Computed values

Compound, Space group, Theory, Remark, Mixing energy relative to CoSi and CoAl in the Pm-3m structure [meV per atom]
tetragonal Co2AlSi, P4/mmm, DFT (LDA), doubtful: it includes the strain energy of another functional's geometry, -63.48